Simulation summary

Within HSE06-D3(BJ) on r2SCAN+rVV10 geometries, a lone H2 molecule on pristine, unsupported monolayer 1H-MoS2 (remark: r2SCAN+rVV10 missed its lab check on the few such cases measured; assumes that the spin changes freely; the gas bonds to the opening on its way, and may stay there; the molecule splits and forms again on the way; partly strain, at r2SCAN+rVV10's lattice constant) is found to have a permeation barrier height E(TS) − E(physisorbed) of 4.13 eV.